## perovskite-type LaAlO3, (001) film at 0% biaxial strain, space group P-1, pseudocubic axes a ≤ b
DFT (LDA) results
remark: the same calculation in PBEsol on the r2SCAN+rVV10 structure missed its lab check; its symmetry isn't settled
optical permittivity along a: 4.77
optical permittivity along b: 4.72
optical permittivity along c: 4.78

## non-crystalline In-Ga oxide of metal composition In:Ga = 1:1, Ga atom (neighbours O at 1.81, 1.84, 1.85 and 1.89 Å; nearest metal Ga at 3.08 Å; 4.64 Å from the defect) at an O vacancy (charge +1; the missing O was bonded to 3 Ga; nearest metals Ga at 2.0 Å, Ga at 2.0 Å, Ga at 2.4 Å, In at 3.4 Å and Ga at 3.7 Å)
HSE06 on r2SCAN geometries results
remark: not checked against measurements; a learned potential made the glass; it may ionize in a larger cell; this method's Ga and In couplings were 30 to 70% too small in two measured radicals; the isotropic part lacks core polarization; this form is never the stable one in HSE06
isotropic ⁶⁹Ga hyperfine coupling: 123 MHz
principal ⁶⁹Ga hyperfine value (smallest in size): 119 MHz
principal ⁶⁹Ga hyperfine value (middle in size): 119 MHz
principal ⁶⁹Ga hyperfine value (largest in size): 130 MHz

## HF adsorbed on Ru(0001) precovered with 1 ML H in fcc hollows, coverage 0.99 per nm², intact
r2SCAN+rVV10 results
deformation energy of the surface: 0.00 eV
deformation energy of the adsorbate: 0.01 eV
interaction energy of the deformed adsorbate and surface: -0.18 eV
nonlocal dispersion term of the adsorption energy: -0.07 eV
zero-point energy change on adsorption: 0.01 eV
highest harmonic wavenumber of the adsorbate: 3919 cm-1

## a-SiO2 slab with 4.1 surface OH per nm², reaction O-H* + Hf(NMe2)4 → O-Hf(NMe2)3* + HNMe2 (Hf(NMe2)4 = tetrakis(dimethylamido)hafnium) at a full inhibitor layer of acetic acid (bound by AcOH + OH* → C2H3O2* + H2O; 3.4 per nm²), 1.45 nm² cell
HSE06-D3(BJ)//r2SCAN+rVV10 results
remark: not checked against measurements; one patch of a glass that a learned potential made; the slab has a lower form
reaction energy (from the separated reactants to the adsorbed products): -1.06 eV
reaction energy (from the separated reactants to the separated products): -0.98 eV

## gas-phase reaction ZnCl(NiPr2) → ZnHCl + iPrN=CMe2
transition-state theory on ωB97M(2)//PBE0-D3(BJ) results
remark: not checked against measurements
log10 of the high-pressure rate constant in s⁻¹ (200 °C): -6.2
log10 of the high-pressure rate constant in s⁻¹ (300 °C): -2.9
log10 of the high-pressure rate constant in s⁻¹ (400 °C): -0.5

## gas-phase ion-pair formation e⁻ + GeMe3(SiCl3) → GeMe2(SiCl3)⁺ + CH3⁻ + e⁻
B2GP-PLYP-D3(BJ)//ωB97X-D3(BJ) results
remark: not checked against measurements
thermochemical threshold energy at 0 K: 10.19 eV

## CH2N adsorbed on Si-terminated C54-TiSi2(111)
optB88-vdW//rev-vdW-DF2 results
remark: the same calculation in rev-vdW-DF2 missed its lab check
formation energy (against CH4(g), NH3(g) and H2(g)): 1.12 eV

## amorphous phase of InGaZnO4 (270 K/ps quench), 16 O atoms (those within 4 Å of the defect) at an O vacancy holding two H (charge 0; as two H on metals; the missing O was bonded to 2 In and 1 Ga; nearest metals Ga at 1.8 Å, In at 2.3 Å, Zn at 2.8 Å, In at 2.9 Å and Zn at 3.5 Å)
DFT-r2SCAN results
remark: not checked against measurements; a learned potential made the glass; includes a lasting rearrangement of the glass
mean initial-state O 1s binding-energy shift (relative to the same atoms without the defect): -0.14 eV

## regular Si-Si bond with added H and OH near the interface of SiO2 on Si(001) (model 2), 1.9 Å into the Si from interface 1
DFT-HSE06 results
remark: one site in one model; a lower structure may be missing; not checked against measurements
binding energy (positive if bound) relative to a free H atom and a free OH radical (charge 0 before and after): 5.87 eV
binding energy (positive if bound) relative to a free H atom and a free OH radical (Fermi level at the VBM of Si): 5.87 eV
binding energy (positive if bound) relative to a free H atom and a free OH radical (Fermi level at mid-gap of Si): 5.87 eV
binding energy (positive if bound) relative to a free H atom and a free OH radical (Fermi level at the CBM of Si): 5.87 eV

## HNMe2 adsorbed on bare InP(110), coverage 0.68 per nm², intact
RPBE-D3//r2SCAN+rVV10 results
remark: the same calculation in r2SCAN+rVV10 missed its lab check
adsorption energy (negative if bound): -1.20 eV

## polar orthorhombic (Pca21) ZrO2 with La on 6.25% of the cation sites and compensating vacancies on 1.56% of the O sites, (111) film at -3% biaxial strain, one quasi-random Zr30La2O63 cell, single domain, axis 1 the long one and 3 along the polarization as counted from fluorite
r2SCAN+rVV10 results
clamped-ion piezoelectric constant e33: 0.61 C/m²
internal-strain part of the piezoelectric constant e33: -3.42 C/m²
clamped-ion elastic constant C33: 452 GPa

## NH2/H-terminated Si(100)-(2×1) (one of each per dimer, all NH2 on the same side of the dimer row), band of the antisymmetric N-H stretch of weakly hydrogen-bonded NH2 bonded to Si (one mode per cell) at the reacting site after the step N-H* + SiMe3(NMe2) → N-SiMe3* + HNMe2, 1.2 nm² cell
r2SCAN+rVV10 results
remark: the product may have lower forms
harmonic wavenumber: 3576 cm-1
harmonic wavenumber with D in place of H: 2634 cm-1

## solid Cu(C10H19N2)2 (C10H19N2 has SMILES C[N-]C(C)=CC(C)=NCC(C)C), molecular crystal, space group C2/c, 2 formula units per primitive cell
rev-vdW-DF2 results
mean Cu-N bond length: 1.966 Å
shortest intermolecular C-H contact: 2.70 Å
shortest intermolecular H-H contact: 2.18 Å
shortest intermolecular C-C contact: 3.52 Å

## non-crystalline In-Zn oxide of metal composition In:Zn = 1:1, O atom (bonded to 2 In and 1 Zn; 2.79 Å from the defect) at an O vacancy holding one H (charge +1; as H on metal; the missing O was bonded to 4 In; nearest metals In at 2.1 Å, In at 2.1 Å, In at 2.4 Å, In at 2.5 Å and In at 3.6 Å)
LAK on r2SCAN geometries results
remark: such values missed their lab check; a learned potential made the glass
quadrupole coupling C_Q of ¹⁷O: 4.56 MHz

## the gas-phase reaction SeI2 + H2O → SeI(OH) + HI
PBE0-D3(BJ) results
remark: not checked against measurements; the barrier from the reactants' complex may be much higher
activation enthalpy at 298 K (one step, from separated reactants): 116.1 kJ/mol
activation entropy at 298 K and 1 bar (one step, from separated reactants): -143 J/(mol K)

## Ti(CH3CH(CH2)CH3)F3* → TiF3* + CH3CH(CH2)CH3* on the Al-terminated Al3Ti(110) surface
optB88-vdW//rev-vdW-DF2 results
remark: the same calculation in rev-vdW-DF2 missed its lab check; the saddle has no imaginary mode on a rigid slab; the program warned about an electronic state
activation barrier from the adsorbed reactant: 0.91 eV